An O atom (bonded to 3 In at 2.05 to 2.15 Å) in amorphous InGaZnO4 (quenched sample no. 4, free of defects) was studied in r²SCAN with semicore states (remark: such values missed their lab check; a learned potential made the glass), where its oxygen-17 quadrupolar coupling C_Q equals 4.75 MHz.